Simulation summary

Within rev-vdW-DF2, subsurface N interstitial in W(110) (weakest-bound of 3 N_ads per cell (5.3 nm⁻²) taken to its lowest-energy site with depth between 2.15 and 4.3 Å, the rest remaining N_ads) is found to have a Δz of N from the topmost clean-surface atoms (positive outward) of -3.22 Å, a d_min(N–W) of 1.96 Å, a distance d_N–N to the nearest neighbouring N of the overlayer of 5.49 Å and a net Bader charge of N of -1.54 e.
the gas-phase dissociative ionization e⁻ + MoO(acac)2 → Mo(acac)2 + O⁺ + 2 e⁻ (acac: acetylacetonato) was studied in r2SCAN-D4//ωB97X-D3(BJ) (remark: not checked against measurements), where its thermochemical threshold at 0 K equals 19.61 eV.
gaseous NbF4 (name: niobium tetrafluoride) was studied in r2SCAN-D4//ωB97X-D3(BJ) (remark: not checked against measurements), where its vertical IE equals 8.71 eV, its adiabatic ionization energy (AIE) equals 8.00 eV, its vertical electron affinity equals 0.36 eV, its adiabatic electron affinity equals 1.33 eV and its vertical detachment energy (VDE) of the anion equals 2.13 eV.
a 5-layer stack of WS2 in AbA CaC BcB CaC AbA stacking (stacking sequence read from the bottom up, capital letters denote anions) was studied in optB86b-vdW (remark: not checked against measurements), where its van der Waals gap between the facing atomic planes of layers 1 and 2 from the bottom equals 3.068 Å, its van der Waals gap between the facing atomic planes of layers 2 and 3 from the bottom equals 3.067 Å, its van der Waals gap between the facing atomic planes of layers 3 and 4 from the bottom equals 3.067 Å and its van der Waals gap between the facing atomic planes of layers 4 and 5 from the bottom equals 3.068 Å.
Within LAK on r2SCAN geometries, a Zn atom (neighbours O at 1.90, 2.04 and 2.12 Å; H at 1.66 Å; nearest metal Ga at 2.79 Å; 1.66 Å from the defect) at an O vacancy holding one H (charge +1; as H on metal; the missing O was bonded to 1 In and 3 Zn; nearest metals Zn at 1.9 Å, Zn at 1.9 Å, Zn at 2.3 Å, In at 2.4 Å and Ga at 3.6 Å) in a-InGaZnO4 (cooling rate 270 K/ps) (remark: such values missed their lab check; a learned potential made the glass; the sign means little, as η is near 1) is found to have an electric quadrupole interaction constant C_Q(⁶⁷Zn) of -25.7 MHz and an EFG tensor asymmetry of 0.92.
Within LDA, wurtzite-type Al0.75Sc0.25N with yttrium substituted on 8.33% of the cation sites ((0001) film, +1% epitaxial strain, one Al32Sc12Y4N48 SQS supercell) (remark: the same calculation in r2SCAN+rVV10 missed its lab check) is found to have an electromechanical coupling factor kt² of 26.1 %.
MoCl5 adsorbed on a full inhibitor layer of ethanol (bound by EtOH + OH* → C2H5O* + H2O; 3.4 per nm²) on amorphous SiO2 with 4.1 OH per nm² (1.45 nm² cell) was studied in transition-state theory on rev-vdW-DF2//r2SCAN+rVV10 (remark: not checked against measurements; one patch of a glass that a learned potential made; the slab has a lower form; with estimated vibrations), where its log10 of the rate constant for non-dissociative desorption in s⁻¹ at 250 °C equals 12.6.
Within ωB97X-D3(BJ), gaseous ScBr2(NH2) (name: amidodibromoscandium) is found to have a r(Sc-Br) (center to ligand) of 2.447 Å, a Sc–N interatomic distance of 1.936 Å, a Br-Sc-Br bond angle of 128 ° and a Br–Sc–N valence angle of 116 °.
HF-induced Si–O bond scission in Si(CH3)3–OSiH3 (low-k OSG cluster model) in water (3 added explicit waters, c(etchant) = 1 mol/L, along the associative path) was studied in ωB97M-V/SMD//B3LYP-D4 (remark: this method missed its lab check), where its reactant complex (RC) electronic energy relative to infinitely separated reactants equals -22.8 kJ/mol, its TS1 electronic energy relative to infinitely separated reactants (Si-F bond forming, 2 H transfers) equals 46.0 kJ/mol, its E_el(adduct intermediate) − E_el(separated reactants) equals 43.3 kJ/mol, its electronic energy change from the separated reactants to the second transition state, in which the Si–O bond is cleaved and 2 H transfers take place equals 45.6 kJ/mol and its ΔE_elec of the product complex vs. separated reactants equals -36.9 kJ/mol.
The (B_{Si}–B_{Si}) defect complex in 4H-silicon carbide (minimum-energy configuration at every charge state) was studied in HSE06 (remark: not checked against measurements), where its formation energy change ΔE_form at the VBM for defect charge -1 and a -1.5% hydrostatic change in cell volume equals -230 meV, its formation energy change ΔE_form at the VBM for defect charge -1 and a +1.5% hydrostatic change in cell volume equals 216 meV, its E_form(ε_biax = -2%) − E_form(ε_biax = 0), (001) plane, q = -1, E_F = E_V equals -670 meV, its E_form(ε_biax = +2%) − E_form(ε_biax = 0), (001) plane, q = -1, E_F = E_V equals 330 meV, its formation energy at -1% strain under [100] uniaxial stress relative to the unstrained crystal, charge state -1, energetically most favourable orientation, Fermi level at the valence band maximum equals -207 meV and its formation energy at +1% strain under [100] uniaxial stress relative to the unstrained crystal, charge state -1, energetically most favourable orientation, Fermi level at the valence band maximum equals 26 meV.
Within optB88-vdW//PBE0-D3(BJ), the gas-phase reaction CH2C(NH2)NH2 → CH2C(NH)NH2 + H is found to have an enthalpy change for the reaction at 298 K of 348.2 kJ/mol.
Within r2SCAN+rVV10, In_3 supported on Si(100)(2×1)-H, two H per dimer (one on each dimer atom) (lowest-energy flat-lying configuration) (remark: the flat form isn't level) is found to have a shortest In-In distance in the cluster of 3.10 Å, a nearest-neighbor distance to a surface H atom of 2.10 Å, a q_B(cluster) of 0.89 e, a total Hirshfeld spin moment of the cluster of 0.7 μ_B and a cluster–substrate binding energy excluding the relaxation of the detached cluster (positive = bound) of 1.48 eV.
Within PBEsol, a H_{i} center in beta-gallium oxide (C2/m, no. 12) (charge state +1) (remark: rough, as an atom is too loosely held to be harmonic) is found to have an on-site force constant of H along the softest direction of 4.1 eV/Å², an intermediate principal value of the onsite force-constant tensor Φ_ii of the hydrogen atom of 7.1 eV/Å² and an on-site force constant of H along the stiffest direction of 7.4 eV/Å².
adsorbed CH3C on Si/Ti-terminated Ti5Si3(0001) was studied in rev-vdW-DF2 (remark: the program warned about an electronic state), where its sum of net atomic Bader charges over the adsorbate equals -1.23 e, its adsorbate-induced work function change, one adsorbate per 1.44 nm² equals -0.21 eV and its highest adsorbate normal-mode frequency (harmonic approximation) equals 2981 cm⁻¹.
The removal of one surface atom as Cu(g) on I-adsorbed Cu(110) (θ = 8.4 I/nm², initially adsorbate-free surface) (0.72 nm² slab cell) was studied in rev-vdW-DF2//r2SCAN+rVV10 (remark: not checked against measurements; a rebuilt layer, which a real surface needn't reach; an upper bound), where its lowest-energy removal cost among the sites examined, any ligands taken off the surface equals 3.76 eV.
Within PBE0-D3(BJ), the gas-phase reaction SiMe3F → SiMe2F + Me is found to have a ΔH_diss(298 K) of the bond of 384.0 kJ/mol and a ΔS of reaction at T = 298 K and p = 1 bar of 172 J/(mol K).
gaseous NH (name: imidogen) was studied in ωB97M-V without VV10//ωB97X-D3(BJ), where its net dipole moment equals 1.54 D.
Within LAK on r2SCAN geometries, an O atom (neighbours In at 2.06 Å (which has 5 O), In at 2.12 Å (5 O), In at 2.14 Å (5 O); 2.24 Å from the defect) at an O vacancy (charge +2; the missing O was bonded to 4 In; nearest metals In at 2.3 Å, In at 2.3 Å, In at 2.5 Å, In at 2.6 Å and Ga at 3.7 Å) in amorphous In-Ga-Zn-O (In:Ga:Zn = 4:1:1) (remark: such values missed their lab check; a learned potential made the glass) is found to have a nuclear quadrupole coupling constant C_Q of ¹⁷O of 5.33 MHz and an EFG tensor asymmetry of 0.07.
CCCCC on Si-terminated MnP-type RhSi(011), axes b < a < c was studied in rev-vdW-DF2, where its minimum adsorbate–surface C–Si distance equals 1.83 Å, its minimum adsorbate–surface C–Rh distance equals 2.28 Å and its maximum C-C bond length within the adsorbate equals 1.39 Å.
Within r²SCAN, an unsupported 0.67-nm-thick nanosheet with (110) faces, made of molybdenum (Im-3m, no. 229) (3 atomic layers thick, [001] transport direction, T = 300 K) (remark: not checked against measurements) is found to have a G_ball/W (ΔE_F = -0.2 eV) of 14.4 G₀/nm, a G_ball/W (ΔE_F = -0.1 eV) of 13.1 G₀/nm, a G_ball/W (ΔE_F = +0.1 eV) of 13.6 G₀/nm and a G_ball/W (ΔE_F = +0.2 eV) of 14.1 G₀/nm.
Within rev-vdW-DF2, SiH2Br adsorbed on the Si-terminated TaSi2(10-12) surface is found to have a shortest Si(adsorbate)–Si(surface) bond length of 2.44 Å, a minimum adsorbate–surface Si–Ta distance of 2.62 Å, a minimum adsorbate–surface H–Ta distance of 1.86 Å, an intra-adsorbate Si–H bond length of 1.76 Å and an intra-adsorbate Si–Br bond length of 2.25 Å.
the gas-phase dissociative ionization e⁻ + AlMe3(py) → AlMe2(py) + CH3⁺ + 2 e⁻ (py: pyridine) was studied in B2GP-PLYP-D3(BJ)//ωB97X-D3(BJ) (remark: not checked against measurements), where its thermochemical threshold at 0 K equals 12.95 eV.
Within r2SCAN+rVV10, polar Pca2₁ ZrO2 containing Ba on 3.12% of cation sites together with compensating O-site vacancies on 1.56% of O sites ((001) film, -3% epitaxial strain, one Zr31BaO63 SQS supercell) (remark: not checked against measurements) is found to have a cell length a of 5.133 Å, a lattice constant b of 4.910 Å and a lattice constant c of 5.216 Å.
Within PBE0-D3(BJ)/SMD//B3LYP-D4, the Si(OH)F-Si + F⁻ reaction in water (Si–Si cleavage, (100)-like edge of the H-capped Si10 cage) (3 added explicit waters, c(etchant) = 1 mol/L, along the associative path) (remark: this method missed its lab check; in ωB97M-V/SMD it lies below a neighboring minimum, so is no barrier from that side) is found to have a G_rel of the 1st TS (forming Si–F bond, 25 °C, zero at separated reactants) of 27.8 kJ/mol.
Within r2SCAN+rVV10, polar orthorhombic (Pca21) Hf0.5Zr0.5O2 with Te on 12.5% of the cation sites (fully relaxed, single Hf14Zr14Te4O64 SQS) (remark: not checked against measurements) is found to have a polycrystalline bulk modulus in the Hill approximation of 204 GPa and a shear modulus (Voigt–Reuss–Hill average) of 104 GPa.
An unsupported 1.77-nm-thick nanosheet with (001) faces, made of niobium arsenide (I41md, no. 109) (12 atomic layers thick, inequivalent surfaces, Nb-terminated top covered by an ordered nitrogen overlayer at 8.3 atoms nm⁻², T = 300 K, current ∥ the more conductive in-plane ⟨100⟩ axis) was studied in PBEsol on rescaled r2SCAN geometries (remark: not checked against measurements), where its G_ball/W (ΔE_F = -0.2 eV) equals 9.81 G₀/nm, its G_ball/W (ΔE_F = -0.1 eV) equals 9.46 G₀/nm, its G_ball/W (ΔE_F = +0.1 eV) equals 5.36 G₀/nm and its G_ball/W (ΔE_F = +0.2 eV) equals 4.73 G₀/nm.
Within r2SCAN-D4//ωB97X-D3(BJ), the gas-phase dissociative ionization e⁻ + Ti(MeCp)Cl3 → TiCl3⁺ + MeCp + 2 e⁻ (remark: not checked against measurements) is found to have a thermochemical threshold at 0 K of 11.87 eV.
Within transition-state theory on rev-vdW-DF2//r2SCAN+rVV10 (no better than guessing on published processes), the initial uptake of bis(ethylbenzene)molybdenum after the inhibitor bis(dimethylamino)dimethylsilane (100 Pa; a full layer wherever it stays) on clean Mo(110) vs. amorphous SiO2 with 4.1 OH/nm² (precursor pressure at the surface 10 Pa) (remark: this method missed its lab check on sticking probabilities; first steps on ideal surfaces, not a film's selectivity; one patch of a glass that a learned potential made; the slab has a lower form; this approach missed its lab check on selectivity; uptake on Mo(110) may be too high; uptake on SiO2 is rough) is found to have a log10[uptake rate on Mo(110) / uptake rate on SiO2] at 150 °C of 12.2 and a log10[uptake rate on Mo(110) / uptake rate on SiO2] at 250 °C of 9.4.
an antipolar Pbca ZrO2 (011) slab in vacuum (5 cation layers) (Miller indices referred to a 10.1 × 5.3 × 5.1 Å cell, clean surface) was studied in r2SCAN+rVV10 (remark: the same calculation in HSE06 missed its lab check; the k-mesh can miss a band edge), where its IE from the bulk valence band edge (two-face mean) equals 6.76 eV.
the reaction TiNI* → TiN* + I* on N/Ti-terminated TiN(100) was studied in rev-vdW-DF2 (remark: this method missed its lab check; no saddle was found on the path), where its barrier along the proposed path, relative to the adsorbed reactant equals 1.03 eV.
The band of the symmetric Si-C stretch of CH3 bonded to Si (mixed with the rock of CH3 bonded to Si; 2 modes per cell) at the reacting site after the step N-H* + SiMe3(NMe2) → N-SiMe2(NMe2)* + CH4 on β-Si3N4(0001) with 6.0 NH2/nm² and 6.0 NH/nm² (1.5 nm² per periodic cell) was studied in PBEsol (remark: not checked against measurements; the product may have lower forms; rough, from few k-points), where its infrared intensity per cell, sum of the two in-plane polarizations equals 53 km/mol.
Within PBEsol, O interstitial in a TiN(111)-electroded amorphous HfO2 stack with 5.2 extra O atoms per nm² of area (2.5 Å deep in the electrode from interface 1, areal density 8.6×10¹³ cm⁻²) (remark: one site in one model; only metastable here) is found to have a Q_Bader(O) of -1.16 e.